Calculated properties

formula & space group & system & theory & average volume per atom [Å³/atom] \\
\hline
AlBPSb & P3m1 & biaxially strained by -1% in the (0001) plane & DFT (PBEsol) & 18.9 \\